Computed values

Formula & Space group & System & Theory & Remark & Formation energy [eV] \\
\hline
cubic Ta₃Cu & Pm3̄n & neutral tantalum on the copper site, 32-atom cell, Ta-rich & PBEsol & - & -0.27 \\
orthorhombic La₄Pt₃Cu & Pmm2 & neutral platinum vacancy (site 1 of 3), 32-atom cell, from the pure elements & HSE06 & doubtful: it includes the strain energy of another functional's geometry & 2.41 \\
monoclinic Sc₆As₃PS₂ & C2/m & neutral interstitial scandium, 36-atom cell, from the pure elements & SG4 & doubtful: it includes the strain energy of another functional's geometry & 3.67 \\
Ti3Ni4As4 & I-42m & neutral He interstitial, 33-atom cell, from the pure elements & PBEsol & - & 0.88 \\
tetragonal Sr₈PtBi₅ & I4̄ & neutral platinum on the bismuth site (site 1 of 2), 28-atom cell, from the pure elements & OFR2 & doubtful: it includes the strain energy of another functional's geometry & 0.87 \\
tetragonal IrCo₃Ag₃Cu & P4̄m2 & neutral silver on the iridium site, 32-atom cell, from the pure elements & SOGGA & doubtful: it includes the strain energy of another functional's geometry & -0.76 \\
hexagonal Hf₅Sn₄ & P6₃/mcm & neutral tin vacancy (8-fold site), 36-atom cell, Hf-rich & PET-OMAD-S (machine-learned potential) & - & -0.15 \\
kieserite-type H₂MnSeO₅ & - & neutral manganese vacancy, 36-atom cell, from the pure elements & LDA & not the ground state; doubtful: it includes the strain energy of another functional's geometry & 3.03 \\
tetragonal RbIn₄ & I4/mmm & neutral indium on the rubidium site, 25-atom cell, In-rich & PBEsol & - & 0.60 \\
tetragonal Zr₃TiN₄ & I4/mmm & neutral zirconium vacancy (site 1 of 2), 32-atom cell, from the pure elements & PET-OMat-S (machine-learned potential) & - & 3.26 \\
CaY2Al9 & R-3m & neutral Y-on-Al antisite (site 2 of 3), 48-atom cell, from the pure elements & revTPSS & doubtful: it includes the strain energy of another functional's geometry & -0.01 \\
tetragonal Mn₂NiGe & P4/mmm & neutral manganese on the nickel site, 32-atom cell, from the pure elements & PBEsol & - & 0.33 \\
trigonal In₄Ga₄S₃Se₅ & P3m1 & neutral sulfur on the selenium site (site 1 of 5), 48-atom cell, from the pure elements & PET-OMat-S (machine-learned potential) & doubtful: it includes the strain energy of another functional's geometry & -0.21 \\
Hf7TiC8 & P4/mmm & neutral Hf vacancy (site 4 of 4), 32-atom cell, from the pure elements & HSE06 & doubtful: it includes the strain energy of another functional's geometry & 10.47 \\
ZrN & I4/mmm & neutral Zr vacancy, under +1.6% of biaxial strain in the (001) plane, 32-atom cell, Zr-rich & PET-MAD-S 1.6 (machine-learned potential) & - & 2.97 \\
monoclinic Ca₂Pd₃Sb₂ & C2/m & neutral palladium vacancy (6-fold site), 28-atom cell, from the pure elements & r²SCAN & - & 1.19 \\
hexagonal LaCu₂Al₃ & P6/mmm & neutral aluminum on the copper site, 72-atom cell, from the pure elements & r²SCAN & - & 0.59 \\
tetragonal VRuMo₂O₁₀ & P4 & neutral oxygen vacancy (next to 1 V), 28-atom cell, from the pure elements & r²SCAN & - & 3.05 \\
tetragonal Sr₂Pt₄GaAl₃ & P4̄m2 & neutral platinum vacancy (site 2 of 3), 30-atom cell, from the pure elements & r²SCAN & - & 1.94 \\
BSiPN4 & R3 & neutral F interstitial, 49-atom cell, from the pure elements & r2SCAN+D4 & - & -1.52 \\
hexagonal BaLaPt₈B₂ & P6/mmm & neutral boron vacancy, 36-atom cell, from the pure elements & PET-OMAD-S (machine-learned potential) & - & 0.87 \\
orthorhombic Ba₃SnS₄ & Pmm2 & neutral tin vacancy, 32-atom cell, from the pure elements & MACE-MPA-0 (machine-learned potential) & - & 0.53 \\
tetragonal CdSn₄Te₅ & I4/mmm & neutral cadmium on the tellurium site (next to 4 Cd and 2 Sn), 50-atom cell, from the pure elements & PBEsol & - & 1.61 \\
trigonal TiNbWN₃ & P3m1 & neutral titanium on the tungsten site, 24-atom cell, from the pure elements & LDA & doubtful: it includes the strain energy of another functional's geometry & -2.82 \\
hexagonal ScHfPd₆ & P6₃/mmc & neutral hafnium vacancy, 32-atom cell, from the pure elements & LDA & doubtful: it includes the strain energy of another functional's geometry & 6.48 \\
AlPSiS & - & neutral sulfur on the phosphorus site in a sheet, 48-atom cell, from the pure elements & PBEsol & - & 0.34 \\
orthorhombic Fr₂ZnSe₂ & Ibam & neutral interstitial francium, 30-atom cell, from the pure elements & r2SCAN+D3(BJ)-ATM & - & 2.04 \\
hexagonal barium silicide & P6/mmm & neutral sulfur interstitial, 36-atom cell, Ba-rich & r²SCAN & - & 0.59 \\
tetragonal ScNb₂Si₂ & P4/mbm & neutral silicon vacancy, 30-atom cell, from the pure elements & r²SCAN & - & 3.77 \\
monoclinic HfWO₅ & C2/m & neutral oxygen vacancy (next to 2 Hf and 1 W), 28-atom cell, from the pure elements & PBEsol & - & 5.30 \\
tetragonal Pd₉Ni₂Te & P4/mmm & neutral tellurium on the palladium site (site 4 of 4), 24-atom cell, from the pure elements & PBEsol & - & -0.58 \\
trigonal La₂Ir & P3̄m1 & neutral interstitial lanthanum, 27-atom cell, La-rich & r²SCAN & - & 1.86 \\